Simulation summary

AuPd8Fe2 (C2/m, #12); GGA-PBEsol; magnetic moment 0.80 μB per atom
Zn2Ir3Fe(010) surface (Cmmm, #65), 19.0 Å film; HSE06 hybrid DFT; magnetic moment 0.75 μB per atom
Co3Rh2(101) surface (I4/mmm, #139), 5.1 Å film; r2SCAN meta-GGA; magnetic moment 1.56 μB per atom
MnBiO3(001) surface (Pnma, #62), 5.4 Å film; HSE06 hybrid DFT; magnetic moment 0.80 μB per atom
CoSc2As(010) surface (Amm2, #38), 10.7 Å film; r2SCAN+rVV10; magnetic moment 0.14 μB per atom
Co5Cu (P-6m2), (11-20) surface, 6.2 Å film; HISS (remark: doubtful: the run may have ended in a false, metastable or unconverged electronic or spin state); magnetic moment 1.65 μB per atom
EuCa6 (R-3); r2SCAN meta-GGA; magnetic moment 1.12 μB per atom
PrAlH6 (R-3m), (11-20) surface, 12.6 Å film; HSE06 hybrid DFT; magnetic moment 0.25 μB per atom
CrSmO4 (I41/amd, #141); PBEsol+SOC; magnetic moment 0.99 μB per atom
PtRh2Fe (I-4m2, #119); vdW-DF2; magnetic moment 0.84 μB per atom
Sc3Al5Ir4Co2Ni2 (Pm); r2SCAN meta-GGA; magnetic moment 0.16 μB per atom
CuSO4(101) surface (P-42c, #112), 3.9 Å film; r2SCAN meta-GGA; magnetic moment 0.17 μB per atom
NiPt4Fe4(100) surface (I4/mmm, #139), 8.1 Å film; HSE06 hybrid DFT; magnetic moment 1.74 μB per atom
Co2Fe5(0001) surface (R-3m, #166), 11.3 Å film; vdW-DF2; magnetic moment 2.26 μB per atom
MnLaSi (P4/nmm, #129); GGA-PBEsol; magnetic moment 0.60 μB per atom; vs observed: saturation moment per atom = 0.08 μB (PbFCl type)
NiPt4 (I4/m, #87); GGA-PBEsol; magnetic moment 0.22 μB per atom